Simulation summary

We ran r²SCAN+D3(BJ) on a bismuth atom occupying a silicon lattice site (BiSi) in SiS2 [P21/c] (1-in-12 replacement) and found that its unit cell dimension a is 6.327 Å, its unit-cell parameter b is 7.798 Å, its lattice constant c is 5.950 Å, its mean dopant–neighbour distance over the 4 closest atoms is 2.585 Å and its per-atom volume change ΔV/V_0 is 4.060 %.